Computed values

r2SCAN meta-GGA run on molybdenum mononitride (MoN) (#62), Br interstitial migration, at rest Br takes a site of N and pushes that atom out, at the highest saddle for diffusion in three dimensions, Br next to 6 N and 4 Mo, host N/Mo displaced off the lattice sites finished: shortest Br-N interatomic distance = 2.29 Å, shortest Br-Mo interatomic distance = 2.31 Å, d(Br–V_Mo) with the vacancy at the nearest ideal Mo site = 0.84 Å, Br displacement from the center of the nearest N vacancy = 1.5 Å, jump length λ of the bromine atom = 1.40 Å
r2SCAN meta-GGA run on tantalum nitride (TaN) (#187), Br interstitial migration, at rest Br takes a site of N and pushes that atom out, at the highest saddle for diffusion in three dimensions, Br next to 5 N and 5 Ta, host N/Ta displaced off the lattice sites finished: shortest Br-N interatomic distance = 2.19 Å, shortest Br-Ta interatomic distance = 2.28 Å, d(Br–V_N) with the vacancy at the nearest ideal N site = 1.20 Å, Br displacement from the center of the nearest Ta vacancy = 1.2 Å